- orthorhombic Cl2 Na5 P1 S4 (space group Amm2): r2SCAN energy offset between the first and second valence bands 0.19 eV